Crystal & Symmetry & Functional & Computed band gap [eV] & lab value \\
\hline
Li3B4C4 & P2/m & r2SCAN meta-GGA & 0.00 & - \\
MgInAlS4 & Imma & G0W0 with spin-orbit coupling & 2.65 & - \\
Ta$_{2}$Zr$_{3}$O$_{11}$ & C2 & r2SCAN meta-GGA & 3.35 & - \\
OsBa$_{2}$O$_{6}$ & Fm$\bar{3}$m & r2SCAN meta-GGA & 1.38 & - \\
CrLi$_{3}$F$_{6}$ & R3 & HSE06 hybrid DFT & 6.03 & - \\
W$_{2}$La$_{2}$O$_{9}$ & P$\bar{1}$ & HSE06 hybrid DFT & 4.63 & - \\
Sn$_{3}$ZrO$_{8}$ & Pmmm & DD-r2SCANH with spin-orbit coupling & 4.43 & - \\
GaInO$_{3}$ & R3c & an optimally tuned hybrid with spin-orbit coupling & 3.94 & GaInO3 (β-Ga2O3 type, C2/m): band gap = 3.3 eV (approximate) \\